Simulation summary

Crystal & Space group & Method & Remark & Magnetic moment [Bohr magnetons per atom] \\
\hline
nickel tungsten oxide (NiW2O6) & C2/m & r²SCAN+U & - & 0.00 \\
bismuth tin oxide (Bi2Sn2O5) & P21 & r²SCAN+rVV10 & - & 0.00 \\
NiCr3O6 & R3 & HSE & - & 0.00 \\
bismuth copper cobalt oxide (Bi2CuCoO6) & Pnma & r²SCAN+U+rVV10 & - & 0.00 \\
silver cobalt aluminum fluoride (Ag2CoAlF7) & C2/c & r²SCAN+U & - & 0.00 \\
N2 O7 Ru1 & Immm & r²SCAN+rVV10 & - & 0.00 \\
hafnium gallium arsenide (Hf5GaAs3) & P63/mcm & r²SCAN & - & 0.00 \\
ordered Sn0.75Si0.25 & P21/c & r²SCAN & - & 0.00 \\
ordered Mg0.6Zn0.4O & Cmc21 & r²SCAN & - & 0.00 \\
tantalum tungsten germanide (TaW2Ge) & P4/mmm & r²SCAN & - & 0.00 \\
rhodium arsenide (RhAs4) & R-3m & r²SCAN+rVV10 & - & 0.00 \\
Rh2WO6 & P-31m & r²SCANh & - & 0.00 \\
neodymium titanium vanadium oxide (Nd2TiVO6) & C2/m & r²SCAN & 4f moments left out & 0.00 \\
sodium strontium selenide (NaSr2Se) & P4/nmm & r²SCAN & - & 0.00 \\
cesium strontium tin iodide (Cs2SrSnI6) & P63/mmc & r²SCAN & - & 0.00 \\
ruthenium vanadium oxide (RuV2O6) & P-1 & r²SCAN+U & - & 0.21 \\